Computed values

Crystal	Symmetry	System	Functional	Computed band gap [eV]
Cs2MgI2Cl2	I4/mmm, tetragonal	-0.75% strain applied along the [100] axis	HISS	5.05